Task: estimate the LAK on r²SCAN geometries result for an In atom (neighbours O at 2.06, 2.07, 2.09 and 2.09 Å; nearest metal In at 3.40 Å; 3.56 Å from the defect) at an O vacancy holding one H (charge 0; as H on metal; the missing O was bonded to 2 In, 1 Ga and 1 Zn; nearest metals In at 2.1 Å, Zn at 2.2 Å, In at 2.3 Å, Ga at 3.2 Å and Ga at 3.4 Å) in non-crystalline InGaZnO₄ formed by cooling at 270 kelvin per picosecond (remark: a learned potential made the glass; it may ionize in a larger cell; this form is never the stable one in HSE06).
Answer: s-like net spin within the atom's PAW radius 0.002 electrons, spin-up minus spin-down p occupancy of the atom's PAW sphere -0.001 electrons and d-projected spin population within the atomic PAW sphere 0.000 electrons

Task: estimate the r²SCAN result for a Ga atom (neighbours O at 1.82, 1.86 and 1.88 Å; nearest metal Ga at 2.67 Å; 2.57 Å from the defect) with the most spin in its sphere at an O vacancy holding one H (charge 0; as H on metal; the missing O was bonded to 2 Ga and 1 Zn; nearest metals Ga at 1.8 Å, Zn at 2.0 Å, Ga at 2.2 Å, Ga at 2.6 Å and Ga at 2.8 Å) in amorphous ternary oxide containing gallium and zinc in a mole ratio of 5 to 1 (remark: a learned potential made the glass; it may ionize in a larger cell; this form is never the stable one in HSE06).
Answer: s-like net spin within the atom's PAW radius 0.089 electrons, spin-up minus spin-down p occupancy of the atom's PAW sphere 0.084 electrons and d-projected spin population within the atomic PAW sphere 0.016 electrons